First-principles data

Formula & Symmetry & Case & Theory & Remark & Surface energy [J/m2] & experimental value \\
\hline
distrontium cuprate (Sr2CuO3) & Immm, #71 & (010) surface, film thickness 8.0 Å & PBE+D3(BJ) & doubtful: it includes the strain energy of another functional's geometry & 1.18 & - \\
dicalcium nitride (Ca2N) & R-3m, #166 & (11-20) surface, film thickness 7.1 Å & PBEsol & - & 0.84 & - \\
ordoñezite (zinc antimonate) & - & (001) surface, film thickness 18.7 Å & PBE+D3(BJ) & doubtful: it includes the strain energy of another functional's geometry & 2.02 & - \\
YSc2N3 & P-3m1, #164 & (10-10) surface, film thickness 5.6 Å & PBEsol & - & 3.14 & - \\
FeCo4 & I4/mmm & (110) surface, 7.1 Å film & EAM (force field) & - & 2.00 & - \\
B11 TiCu & - & (001) surface, film thickness 17.5 Å & PBE & doubtful: it includes the strain energy of another functional's geometry & 2.50 & - \\
NbNO & I41md, #109 & (110) surface, film thickness 5.6 Å & PBEsol & doubtful: it includes the strain energy of another functional's geometry & 1.26 & - \\
rock-salt indium(III) phosphide & Fm-3m, #225 & (110) surface, film thickness 3.9 Å & rev-vdW-DF2 & - & 0.65 & InP (F-43m): surface energy = 0.86 J/m² (single crystal, (110) face, indentation bend fracture) \\